Simulation summary

At the rev-vdW-DF2 level, an ordered monolayer of the carboxylic acid C12H24O3 (R-COOH → RCOO* + ½ H2, R = 11-hydroxyundecyl) on (111) face of bare aluminum (grafting density 3.63 molecules/nm², 1 per simulation cell) (remark: this kind of calculation missed its lab check) shows a monolayer thickness (top atom of the uncoated surface to top atom of the molecules, excluding H) of 12.5 Å.